Q: What does DFT (PBEsol) give for ZnSiO3 [Cm, #8] ((001)-plane biaxial strain: +2%, cell clamped out of plane)?
A: The mean electron effective mass is 0.29 electron masses.

Q: What does PBE+D3(BJ) give for CuAlCl4 [P2/m, #10]?
A: The mean electron effective mass is 0.47 electron masses.

Q: What does revPBE give for LaOCl [P4/nmm, #129]?
A: The mean electron effective mass is 0.81 electron masses.

Q: What does rev-vdW-DF2 give for anti-Ruddlesden-Popper Ca4P2O (+1.5% biaxial strain parallel to (110))?
A: The mean electron effective mass is 0.27 electron masses.